Calculated properties

When an In atom (bonded to 5 O; 3.37 Å from the defect) at an O vacancy holding two H (charge +2; as one H on metal and a hydroxyl; the missing O was bonded to 2 In and 2 Zn; nearest metals In at 2.0 Å, In at 2.2 Å, Zn at 2.2 Å, Zn at 2.3 Å and Ga at 3.4 Å) in a-InGaZnO4 at a low density of 5.24 g/cm³ is calculated with r2SCAN (remark: not checked against measurements; a learned potential made the glass; without the cell's charged background, about 0.2 eV higher per unit of positive charge; with the core hole its sign may differ), the initial-state In 1s core-level shift (CLS) from the mean In binding energy in the defect-free film is 0.33 eV and the In 1s binding energy shift in the initial-state approximation, relative to the same atom without the defect is 0.06 eV.